First-principles data

Formula, Space group, Case, Theory, Remark, Result
Sc3Te2Se2, C2/m, -, r2SCAN meta-GGA, -, electronic density of states near the Fermi level (within about 0.2 eV) 0.340 states/eV per atom
MnNi5Zn6, Immm, "(0 0 1) facet, 16.9 Å film", HISS, doubtful: it includes the strain energy of another functional's geometry, surface energy 1.65 J/m2
Nb3WMo8, Immm, "(0 0 1) facet, 14.2 Å film", HSEsol, -, computed bandgap energy 0.00 eV
LuBiO4, C2/c, "N_O (3-fold site), 1 in 16", SevenNet-0+D3(BJ) (machine-learned potential), -, substitution energy E_sub 4.45 eV
Zr2Ni2Ag, P4/mbm, -, EAM (force field), -, shear modulus (VRH average) 35.17 GPa; aggregate Young's modulus Y (VRH) 97.03 GPa; elastic stiffness constant C11 167.0 GPa; elastic stiffness constant C12 98.74 GPa; elastic stiffness constant C13 133.3 GPa; elastic stiffness constant C33 151.5 GPa
ScBiS2, C2/c, "(0 1 0) facet, 3.6 Å film", GGA-PBEsol, doubtful, electronic density of states near the Fermi level (within about 0.4 eV) 0.356 states/eV per atom
bismite (bismuth(III) oxide), -, -, GGA-PBEsol, -, mean nearest-neighbour (NN) distance of bismuth for a coordination number of 5 2.324 Å
vanadium dioxide, P-1, "(1 0 0) facet, 4.6 Å film", HSE06 hybrid DFT, -, magnetization M 0.33 μB/atom
MnPd6Bi, P4/mmm, "Pt_Pd (next to 2 Bi, 2 Mn and 8 Pd), 1 in 24", HSE06 hybrid DFT, -, electronic density of states near the Fermi level (within about 0.4 eV) 0.424 states/eV per atom; spin polarisation near the Fermi level -10.72 %; total magnetization of the cell 19.53 Bohr magnetons; maximum site-projected spin moment 4.496 Bohr magnetons
sodium diselenide, P6_3/mmc, "(11-20) facet, 4.7 Å film", GGA-PBEsol, -, computed bandgap energy 1.09 eV
CsYbCoS3, Cmcm, "V_S (q = 0) (next to 2 Co), 36-atom cell", HSE06 hybrid DFT, 4f moments left out, total magnetization of the cell 12 Bohr magnetons; maximum site-projected spin moment 2.334 Bohr magnetons
Sn3O4, P21/c, -, r2SCAN+rVV10, -, cell parameter a 8.126 Å; b lattice parameter 4.846 Å; lattice parameter c 5.762 Å; calculated density 6.171 g/cm³; mean nearest-neighbor separation 2.070 Å; angle β between the conventional lattice vectors a and c 94.82 deg